DFT results

* CuV4Se8 (F-43m): HSE06 calculated band gap 0.0 eV